Calculations on Na3BiNi2O6 [C2/m] with r2SCAN+U yield a theoretical smallest valence-to-conduction band separation at the same k-point of 1.81 eV. With r²SCAN, we obtain for BaY2SnSe6 [C2/m] a theoretical smallest valence-to-conduction band separation at the same k-point of 0.90 eV. Calculations on ZrSiO4 [P2/c] with r²SCAN yield a theoretical smallest valence-to-conduction band separation at the same k-point of 4.79 eV. Calculations on Th2SbON [I-4m2] with HSE06 yield a theoretical smallest valence-to-conduction band separation at the same k-point of 1.01 eV. With HSE06, we obtain for Bi2NiTcO6 [R3] a theoretical smallest valence-to-conduction band separation at the same k-point of 2.79 eV. Calculations on Mg2Ta2O7 [P-1] (spin polarization neglected) with r²SCAN yield a theoretical smallest valence-to-conduction band separation at the same k-point of 4.15 eV. Calculations on Cs4Sb2I3Cl9 [P4mm] with HSEsol yield a theoretical smallest valence-to-conduction band separation at the same k-point of 0.81 eV, a theoretical electronic band gap E_g with SOC included of 0.69 eV, a density ρ of 3.91 g cm⁻³ and a signed distance to the hull of all other phases (positive above) of 33 meV per atom. Calculations on MgAl2TeSe3 [P1] with HSE06 yield a theoretical smallest valence-to-conduction band separation at the same k-point of 3.25 eV.